interface model of orthorhombic Hf$_{0.5}$Zr$_{0.5}$O$_{2}$(100) on a-SiO$_{2}$, Zr atom (bonded to 1 H at 2.05 Å and 6 O at 2.05 to 2.42 Å; bonded to the added H; 1.4 Å into the orthorhombic Hf0.5Zr0.5O2 from the interface) at an O vacancy with added H (charge +1; 0.4 Å into the orthorhombic Hf0.5Zr0.5O2 from the interface) in a stack
functional: HSE06 ΔSCF
remark: atoms' shifts narrowly missed their lab check; one small model of the interface; the alloy is an ordered stand-in; includes a wider rearrangement of the stack
core-level Zr 3d binding-energy shift (relative to the mean line inside the orthorhombic Hf0.5Zr0.5O2 without the defect): 0.61 eV

orthorhombic Hf$_{0.5}$Zr$_{0.5}$O$_{2}$ sandwiched between two TiN(111) electrodes with 5.6 extra O/nm², Zr atom (bonded to 5 O at 2.01 to 2.19 Å; 2.1 Å from the defect's centre; 3.0 Å into the orthorhombic Hf0.5Zr0.5O2 from the electrode's outer plane that the polarization points away from) at an O vacancy (4.0 Å into the orthorhombic Hf0.5Zr0.5O2 from the electrode's outer plane that the polarization points away from) in a stack
functional: r2SCAN ΔSCF
remark: atoms' shifts narrowly missed their lab check; one small model of the interface; the oxide has a head-to-head domain wall; without the defect, a final state screened by an electron from the metal, up to 1 eV under the poorly screened one; a final state screened by an electron from the metal, up to 1 eV under the poorly screened one
core-level Zr 3d binding-energy shift (relative to the same atom without the defect): -0.59 eV

amorphous ZrO$_{2}$ film on amorphous Al$_{2}$O$_{3}$, Zr atom (bonded to 6 O at 2.00 to 2.40 Å and 1 Al at 3.20 Å; 2.0 Å from the defect's centre; 0.4 Å into the amorphous ZrO2 from the interface) at an O vacancy (charge +1; spin moment 1 μB; 0.5 Å into the amorphous Al2O3 from the interface) in a stack
functional: r2SCAN ΔSCF on HSE06 geometries
remark: atoms' shifts narrowly missed their lab check; one small model of the interface; the mean of any spin-split line
core-level Zr 3d binding-energy shift (relative to the same atom without the defect): -0.29 eV

ordered Hf$_{0.5}$Zr$_{0.5}$O$_{2}$ (No. 7), La dopant on a Zr site next to an O vacancy, polar orthorhombic phase, Hf and Zr in alternate (001) planes, charge -1, on the O site with 2 Zr at 2.04 to 2.16 Å and 1 Hf at 2.13 Å, atom: Zr with 6 O at 2.03 to 2.27 Å, 2.2 Å from the defect
functional: r2SCAN ΔSCF
remark: such values missed their lab check, which had only other elements
core-level Zr 3d binding-energy shift (relative to the perfect crystal): -1.32 eV
initial-state part of the Zr 3d shift (relative to the perfect crystal): -0.62 eV
final-state (screening) part of the Zr 3d shift (relative to the perfect crystal): -0.70 eV

baddeleyite (zirconia), Hf dopant on a Zr site next to the O self-interstitial, charge -2, atom: Zr with 8 O at 2.07 to 2.40 Å, 2.1 Å from the defect
functional: HSE06 ΔSCF on r2SCAN geometries
remark: such values missed their lab check, which had only other elements
core-level Zr 3d binding-energy shift (relative to the perfect crystal): -0.63 eV